First-principles data

| crystal | space group | system | method | volume [Å³ per atom] |
|---|---|---|---|---|
| GeSi5 | P2/m | - | LDA | 20.1 |
| HfW2N2 | Immm | - | LDA | 11.6 |
| Cs2V2TeSSe4 | P1 | - | PBEsol | 30.1 |
| Ta4CoGe | I422 | - | vdW-DF3-opt2 | 15.9 |
| CaAuRuSi2 | I-4m2 | - | HSE06 | 17.2 |
| HfNbN | Pmn2_1 | - | HSE06 | 14.2 |
| CoNi3Al2 | P2/m | - | PBEsol | 11.2 |
| LiNbO3-type zinc metatitanate | - | -1.5% uniaxial deformation along [0001] | PET-OMAD-S+D3(BJ) (machine-learned potential) | 9.9 |